## CdMgZnSSe₂ (Cc), +0.75% uniaxial strain along [010]
r2SCAN results
lattice constant a: 7.116 Å
cell parameter along the b axis: 12.42 Å
cell parameter along the c axis: 7.104 Å
density: 4.388 g/cm³
average nearest-neighbor distance ⟨d_NN⟩: 2.435 Å
smallest first-neighbour distance of zinc: 2.341 Å

## stishovite (silicon dioxide)
HSE06+BSE results
BSE refractive index at 589 nm: 1.851
experiment: refractive index = 1.799 (stishovite, at 589 nm, single value)

## Nb₃Ir₂NiZnAl₂ (Amm2)
PBEsol results
DOS near E_F (about ±0.2 eV): 0.465 states/eV per atom
G_VRH: 93.36 GPa
VRH-averaged elastic modulus E: 244.0 GPa
ν_VRH: 0.306
isotropic aggregate V_P: 5.665 km s⁻¹
polycrystalline shear wave velocity: 2.992 km s⁻¹

## titanium diantimonide (P4/nmm)
vdW-DF-cx results
DOS near E_F (about ±0.2 eV): 0.538 states/eV per atom

## CrB-type scandium monosilicide (Cmcm), at 2.5 GPa
PBEsol results
DOS near E_F (about ±0.2 eV): 0.512 states/eV per atom
mean magnitude of the group velocity on the Fermi surface: 4.354 10⁵ m/s

## CdZn2Te3 (P31m)
r2SCAN results
hole effective mass (harmonic mean over directions): 0.267 m₀

## GaAl2P2Sb (Imm2), on the lattice of GaAl2P2As
HSE06 results
computed E_g^dir: 1.453 eV

## LiH₃SO (C2/m)
HSE06+D3 results
computed band gap E_g: 5.65 eV